{"formula": "amorphous In-Ga-O with In:Ga = 1:2", "case": "Ga atom (with a share of the trapped electrons; neighbours O at 1.84, 1.89 and 1.94 Å; nearest metal In at 2.74 Å; 1.8 Å from the defect) at an O vacancy (charge 0; the missing O was bonded to 2 In and 1 Ga; nearest metals In at 1.8 Å, Ga at 1.8 Å, In at 2.5 Å, Ga at 3.6 Å and Ga at 3.6 Å)", "xc": "HSE06 ΔSCF on r²SCAN geometries", "remark": "not checked against measurements; a learned potential made the glass", "core-level Ga 2p binding-energy shift (relative to its element's mean in the defect-free film) [eV]": -0.48}